Computed values

Q: What does PBEsol give for monoclinic NiPd2PtSi4 in #6?
A: The volume per atom is 14.0 Å3/atom.

Task: estimate the PBEsol result for monoclinic Ge3Ni8Si5 in #8.
Answer: E_f -0.50 eV per atom

Q: What does PBE give for monoclinic Ba2Co2In in #5?
A: The E_f is 0.16 eV per atom.

Q: What does PBEsol give for orthorhombic ReW3 in #71 (+1.5% uniaxial strain along [001])?
A: The lowest zone-center optical phonon frequency (negative if imaginary) is 103.0 1/cm.

Task: estimate the HSE06 result for HfSnO4 in P-4m2 (at 10 GPa).
Answer: calculated energy band gap 3.56 eV

Q: What does PET-OMat-S (machine-learned potential) give for CoCuSn2 in P-6m2?
A: The bulk elastic modulus is 90 GPa.

Q: What does PET-OMAD-S (machine-learned potential) give for MgPd6Au in P4/mmm (+4.5% biaxial strain in the (110) plane)?
A: The volume per atom is 15.9 Å3/atom.

Task: estimate the vdW-DF-C09 result for rhombohedral C4GeSn5 in #160.
Answer: electronic DOS in a window of about ±0.2 eV centered on the Fermi energy 0.154 states/eV per atom